Computed values

crystal, method, adsorbate net charge from Bader charge analysis [e], work function shift on adsorption at 1 adsorbate per 0.93 nm² [eV], upper end of the adsorbate's harmonic vibrational spectrum [cm^-1]
CH₂C(O)O* on Ru(10-11), rev-vdW-DF2, -0.93, -0.10, 3063